Relaxed structures from a DFT study of the aqueous cleavage of the Si-C bond of Si(OH)2F-CH2SiH3 (a cluster model of SiC or SiCO) by H3PO4; 3 further explicit waters

They can include metastable forms and fragments. Learned potentials proposed many of the starting structures.

The reactants' complex (1 C, 1 F, 16 H, 9 O, 1 P and 2 Si atoms, singlet), relaxed in B3LYP-D4 in a continuum of water:
30
pbc="F F F"
O -0.069 -1.444 0.122
Si -0.93 -0.836 -1.138
O -0.742 0.787 -1.233
F -0.287 -1.472 -2.48
C -2.699 -1.272 -0.968
Si -3.647 -0.59 0.508
O 1.631 1.915 1.771
P 0.177 1.56 2.248
O -0.836 2.029 1.13
O 0.072 -0.01 2.359
O -0.132 2.214 3.534
O 2.509 -2.046 -0.161
O 1.49 1.678 -2.237
O 2.907 0.664 -0.125
H 2.891 -2.566 0.566
H 0.097 1.167 -1.655
H -2.774 -2.373 -0.932
H -3.225 -0.941 -1.882
H -3.732 0.89 0.437
H -2.986 -0.968 1.781
H -5.025 -1.142 0.509
H 2.072 1.376 1.035
H -0.776 1.607 0.224
H 0.031 -0.549 1.515
H 0.88 -1.723 -0.006
H 2.761 -2.513 -0.975
H 1.55 2.646 -2.238
H 2.105 1.376 -1.525
H 2.833 -0.322 -0.131
H 3.855 0.86 -0.051

The products' complex (1 C, 1 F, 16 H, 9 O, 1 P and 2 Si atoms, singlet), relaxed in B3LYP-D4 in a continuum of water:
30
pbc="F F F"
O -1.67 -0.217 -1.88
Si -1.321 0.874 -0.727
O -2.556 1.311 0.2
F -0.758 2.196 -1.423
C 2.179 0.451 -2.598
Si 3.005 1.31 -1.158
O -1.027 -1.703 1.389
P 0.329 -0.983 1.048
O -0.073 0.25 0.126
O 1.108 -1.979 0.149
O 1.113 -0.519 2.212
O -2.586 0.051 2.56
O -0.07 -2.532 -2.051
O -0.493 1.003 3.927
H -2.489 -0.162 -2.398
H -2.687 0.889 1.093
H 1.293 -0.11 -2.267
H 1.865 1.182 -3.36
H 2.146 2.378 -0.585
H 4.278 1.948 -1.594
H 3.333 0.351 -0.072
H -1.688 -1.145 1.912
H 0.17 0.53 3.373
H -0.711 -1.791 -2.123
H 2.876 -0.262 -3.069
H -1.919 0.479 3.168
H -0.611 -3.334 -1.984
H 0.651 -2.249 -0.736
H -3.37 -0.165 3.087
H -0.318 1.946 3.782

An intermediate (1 C, 1 F, 16 H, 9 O, 1 P and 2 Si atoms, singlet), relaxed in B3LYP-D4 in a continuum of water:
30
pbc="F F F"
O 1.845 -1.189 0.884
Si 0.903 -0.817 -0.466
O -0.532 -1.697 -0.741
F 1.791 -1.96 -1.412
C 1.33 0.632 -1.56
Si 2.761 1.66 -0.933
O -0.879 0.387 3.051
P -1.306 0.271 1.55
O -0.083 0.286 0.633
O -1.983 -1.158 1.393
O -2.283 1.38 1.27
O -2.701 1.916 -1.108
O -2.403 -0.316 -2.239
O 1.189 -1.081 3.497
H 2.548 -1.828 0.692
H -0.397 -2.533 -1.215
H 1.593 0.281 -2.57
H 0.46 1.304 -1.647
H 4 0.844 -0.825
H 2.476 2.234 0.408
H 3.05 2.792 -1.855
H -2.52 1.721 -0.071
H -0.089 -0.214 3.305
H -1.62 -1.613 0.584
H -2.007 2.519 -1.428
H -2.58 1 -1.603
H -3.237 -0.813 -2.236
H -1.77 -0.852 -1.703
H 1.478 -1.178 2.551
H 0.963 -1.976 3.792

An intermediate (1 C, 1 F, 16 H, 9 O, 1 P and 2 Si atoms, singlet), relaxed in B3LYP-D4 in a continuum of water:
30
pbc="F F F"
O -2.294 1.65 0.121
Si -2.075 -0.031 0.059
O -1.975 -0.754 -1.426
F -3.746 -0.307 0.164
C -1.617 -0.94 1.619
Si -1.42 0.159 3.119
O -0.156 2.939 -0.453
P 0.662 1.613 -0.592
O 1.968 1.873 0.204
O 1.042 1.425 -2.098
O -0.132 0.438 -0.085
O 1.903 -2.06 -0.577
O 0.55 -1.021 -2.704
O 3.66 -0.014 -0.002
H -3.218 1.938 0.138
H -1.097 -0.823 -1.85
H -2.393 -1.688 1.851
H -0.663 -1.473 1.474
H -2.684 0.885 3.417
H -1.071 -0.641 4.324
H -0.349 1.169 2.924
H -1.112 2.68 -0.234
H 2.693 1.138 0.11
H 0.875 0.478 -2.447
H 2.254 -2.965 -0.565
H 1.225 -2.041 0.12
H 1.091 -1.527 -2.049
H 0.722 -1.405 -3.578
H 4.257 0.101 -0.759
H 3.099 -0.798 -0.224
